Computed values

Calculations on Ru→Al substitution (Ru in place of Al) at the Σ3 (111)[1$\bar{1}$0] symmetric tilt GB in CsCl-structure IrAl (segregation site: most open Al, boundary area per solute atom = 0.62 nm²) with r²SCAN (remark: not checked against measurements) yield a segregation energy relative to a substitutional site in bulk IrAl (negative = favorable segregation) of -1.52 eV.